Calculated properties

Q: What does PBE give for Al6PAs5 [Pm]?
A: The m_e* is 0.32 mₑ.

Q: What does TPSS give for TiPt2PdSi4 [Pm] (remark: doubtful: it includes the strain energy of another functional's geometry)?
A: The formation enthalpy is -0.55 eV atom⁻¹.

Q: What does PBE give for La2IrSn4 [Amm2] (biaxial ε_∥ = +3%, (010) plane)?
A: The density of electronic states g(E) within roughly 0.2 eV on either side of the Fermi level is 0.557 states/eV per atom, the ΔE vs. the undeformed cell is 15.61 meV per atom and the mean in-plane stress (negative in compression) is 2.979 GPa.

Q: What does optB88-vdW give for zinc blende SiGe?
A: The m_e* is 0.26 mₑ.

Task: estimate the PBEsol result for Bi2Te [P-3m1] (biaxial ε_∥ = +1.5%, (0001) plane) (remark: doubtful).
Answer: density of electronic states g(E) within roughly 0.4 eV on either side of the Fermi level 0.567 states/eV per atom

Q: What does PET-OMat-S (machine-learned potential) give for InGaAl2P4 [Pm] (Pm order with 46% unlike pairs)?
A: The total energy with respect to the Pm configuration with 62% unlike-atom pairs is 1.454 meV per atom.

Q: What does LDA give for Mg2SiGeO6 [R3] (biaxial ε_∥ = +1%, (0001) plane)?
A: The static dielectric constant is 10.0.

Q: What does PBE give for Cu2BiSbS4 [P21/m] (under uniaxial strain of -2.4% in the [010] direction)?
A: The length of lattice vector a is 6.223 Å, the cell length b is 3.801 Å, the lattice parameter c is 14.67 Å, the crystallographic density D_x is 5.607 g cm⁻³, the average nearest-neighbour interatomic distance is 2.366 Å and the smallest first-neighbour distance of bismuth is 2.591 Å.